DFT results

Calculations on a surface W atom (bonded to H and 10 W, and to N of the adsorbate; 0.2 Å above the adsorbate-free surface's top heavy atom) beside reacted Ti(NMe2)4 (split into C8H23N4Ti (on W) and H (on W)) on bare (110)-oriented tungsten surface (at a coverage of 0.88/nm²) with r2SCAN+rVV10 (remark: other products may be lower) yield a bonded W–H distance of 1.89 angstrom, a d_min(W–W) of 2.70 angstrom, a maximum W–W bond length of 3.33 angstrom and a r(W_surf–N_ads) of 2.24 angstrom.